Simulation summary

Formula & Symmetry & System & Theory & Remark & Result \\
\hline
corundum (alumina) & - & Ge–Zn defect pair (GeAl–ZnAl), charge +1, spin 1/2, about C1 symmetry, nucleus: O with 3 Al at 1.86 to 1.96 Å and 1 Zn at 2.08 Å, with the most spin & r2SCAN on HSE06 geometries & in a test radical the isotropic part was over 25% off the all-electron value & ¹⁷O A$_{iso}$ -31.5 MHz; ¹⁷O anisotropic hfi parameter (A∥ − a)/2 -30.3 MHz \\
rutile titanium dioxide & - & Cr incorporated on the Ti sublattice (CrTi), charge -1, spin 3/2, about D2h symmetry, nucleus: O with 2 Ti at 1.89 to 1.94 Å and 1 Cr at 1.98 Å, 1.98 Å from the atom with the most spin, mean of 4 alike & DD-PBE0 on HSE06 geometries & - & ¹⁷O A$_{iso}$ 2.27 MHz; ¹⁷O anisotropic hfi parameter (A∥ − a)/2 1.15 MHz; ¹⁷O NQCC 2.00 MHz; net spin within the atom's Voronoi cell 0.018 electrons \\
monoclinic HfO2 & P21/c & C on O's site next to Sn on Hf's site, charge -1, spin 1/2, on the O site with 4 Hf at a mean 2.20 Å, about C1 symmetry, nucleus: O with 3 Hf at 2.08 to 2.14 Å, 2.68 Å from the atom with the most spin & PBEsol on HSE06 geometries & this charge is never the stable one & ¹⁷O A$_{iso}$ -10.8 MHz; ¹⁷O anisotropic hfi parameter (A∥ − a)/2 -8.88 MHz; ¹⁷O NQCC 1.30 MHz; net spin within the atom's Voronoi cell 0.057 electrons \\
MgO (magnesium oxide) & - & S incorporated on the O sublattice (SO), charge +3, spin 1/2, about C1 symmetry, nucleus: O with 6 Mg at 2.10 to 2.17 Å, 2.84 Å from the atom with the most spin & HSE06 & this charge is never the stable one & ¹⁷O A$_{iso}$ -12.2 MHz; ¹⁷O anisotropic hfi parameter (A∥ − a)/2 -14.2 MHz; ¹⁷O NQCC 1.55 MHz; η$_Q$ 0.71; net spin within the atom's Voronoi cell 0.085 electrons; s-orbital spin population in the atom's PAW sphere 0.002 electrons \\
ZnO (zinc oxide) & - & Ni incorporated on the Zn sublattice (NiZn), charge 0, spin 1, about Cs symmetry, nucleus: O with 4 Zn at 1.97 to 1.98 Å, 4.95 Å from the atom with the most spin & r2SCAN on HSE06 geometries & in a test radical the isotropic part was over 25% off the all-electron value & ¹⁷O A$_{iso}$ -1.07 MHz; ¹⁷O anisotropic hfi parameter (A∥ − a)/2 -0.28 MHz \\
HfZrO4 & Pc & Rh on Hf's site, polar orthorhombic phase, Hf and Zr in alternate (001) planes, charge +1, spin 1, about C1 symmetry, nucleus: O with 1 Rh at 2.04 Å, 2 Zr at 2.14 to 2.27 Å and 1 Hf at 2.40 Å, 2.04 Å from the atom with the most spin & HSE06 & - & ¹⁷O A$_{iso}$ -8.93 MHz; ¹⁷O anisotropic hfi parameter (A∥ − a)/2 -7.12 MHz; ¹⁷O NQCC -5.10 MHz; η$_Q$ 0.44; net spin within the atom's Voronoi cell 0.079 electrons; s-orbital spin population in the atom's PAW sphere 0.003 electrons \\
cubic Y2O3 & Ia-3 & Sn on Y's site, charge -2, spin 1/2, on the Y site with 6 O at a mean 2.28 Å, about C3 symmetry, nucleus: O with 4 Y at 2.25 to 2.32 Å, 5.57 Å from the atom with the most spin, mean of 3 alike & HSE06 & this charge is never the stable one & ¹⁷O A$_{iso}$ -2.24 MHz; ¹⁷O anisotropic hfi parameter (A∥ − a)/2 -0.41 MHz; ¹⁷O NQCC -0.90 MHz; η$_Q$ 0.45; net spin within the atom's Voronoi cell 0.003 electrons; p-projected spin magnetization within the atom's PAW sphere 0.002 electrons \\
rutile SnO$_2$ & - & Re substitutional on Sn, charge +2, spin 1/2, about D2h symmetry, nucleus: O with 3 Sn at 2.05 to 2.10 Å, 3.78 Å from the atom with the most spin, mean of 4 alike & HSE06 & - & ¹⁷O A$_{iso}$ -8.22 MHz; ¹⁷O anisotropic hfi parameter (A∥ − a)/2 -1.85 MHz; ¹⁷O NQCC 6.87 MHz; η$_Q$ 0.21; net spin within the atom's Voronoi cell 0.011 electrons; s-orbital spin population in the atom's PAW sphere 0.001 electrons \\
monoclinic zirconia & P2$_1$/c & Hf–Ta defect pair (HfZr–TaZr), charge 0, spin 1/2, about C1 symmetry, nucleus: O with 1 Ta at 2.15 Å and 3 Zr at 2.18 to 2.29 Å, 2.15 Å from the atom with the most spin & PBEsol on HSE06 geometries & - & ¹⁷O A$_{iso}$ 1.99 MHz; ¹⁷O anisotropic hfi parameter (A∥ − a)/2 -3.57 MHz; ¹⁷O NQCC -1.13 MHz; net spin within the atom's Voronoi cell 0.040 electrons \\
InGaZnO$_4$ (IGZO) & P2/m & N–vacancy defect pair (NO–VIn), Ga and Zn ordered in rows, charge -1, spin 1/2, on the In site with 6 O at a mean 2.19 Å and the O site with 1 Ga and 3 In at a mean 2.15 Å, about C1 symmetry, nucleus: O with 1 N at 1.35 Å, 1 Zn at 2.10 Å and 1 In at 2.31 Å, part of the defect, 1.35 Å from the atom with the most spin & DD-PBE0 on HSE06 geometries & this charge is never the stable one & ¹⁷O A$_{iso}$ -32.5 MHz; ¹⁷O anisotropic hfi parameter (A∥ − a)/2 -45.5 MHz; ¹⁷O NQCC -11.5 MHz; net spin within the atom's Voronoi cell 0.254 electrons \\
α-quartz silica & - & Hf–Hf defect pair (HfSi–HfSi), charge -1, spin 1/2, about C1 symmetry, nucleus: O with 2 Hf at 1.93 to 1.97 Å, 1.97 Å from the atom with the most spin & DD-PBE0 on HSE06 geometries & - & ¹⁷O A$_{iso}$ -8.98 MHz; ¹⁷O anisotropic hfi parameter (A∥ − a)/2 -11.8 MHz; net spin within the atom's Voronoi cell 0.090 electrons \\
HfSiO4 & I41/amd & Ti on Hf's site next to a vacancy of O, charge -2, spin 1, about Cs symmetry, nucleus: O with 1 Si at 1.61 Å, 1 Hf at 2.17 Å and 1 Ti at 2.21 Å, 2.21 Å from the atom with the most spin, mean of 2 alike & HSE06 & - & ¹⁷O A$_{iso}$ 2.31 MHz; ¹⁷O anisotropic hfi parameter (A∥ − a)/2 -0.58 MHz; ¹⁷O NQCC -2.90 MHz; η$_Q$ 0.84; net spin within the atom's Voronoi cell 0.024 electrons; s-orbital spin population in the atom's PAW sphere -0.001 electrons \\